Simulation summary

CuCoAl [P-62m] was studied in r2SCAN, where its net moment equals 0.32 μB per atom.